Computed values

Compound & Symmetry & Case & Method & Result \\
\hline
tetragonal InPt$_{2}$Sc$_{2}$ & No. 127 & temperature: 1200 & PET-MAD & mean linear thermal expansion coefficient from 300 to 1200 K by molecular dynamics with a universal interatomic potential 14.6 ×10⁻⁶ K⁻¹; α$_{max}$ − α$_{min}$ among the a, b and c axes (300 K to 1200 K, uMLIP-MD) 26.0 ×10⁻⁶ K⁻¹ \\
Rb2TaSbO6 & C2/m & temperature: 1200 & PET-MAD & mean linear thermal expansion coefficient from 300 to 1200 K by molecular dynamics with a universal interatomic potential 12.2 ×10⁻⁶ K⁻¹; α$_{max}$ − α$_{min}$ among the a, b and c axes (300 K to 1200 K, uMLIP-MD) 12.7 ×10⁻⁶ K⁻¹ \\
monoclinic WNb$_{3}$LaO$_{12}$ & No. 6 & temperature: 1200 & PET-MAD & mean linear thermal expansion coefficient from 300 to 1200 K by molecular dynamics with a universal interatomic potential 6.6 ×10⁻⁶ K⁻¹ \\
cubic TiAlCsO$_{4}$ & No. 216 & temperature: 1200 & PET-MAD & mean linear thermal expansion coefficient from 300 to 1200 K by molecular dynamics with a universal interatomic potential 1.2 ×10⁻⁶ K⁻¹; α$_{max}$ − α$_{min}$ among the a, b and c axes (300 K to 1200 K, uMLIP-MD) 0.0 ×10⁻⁶ K⁻¹ \\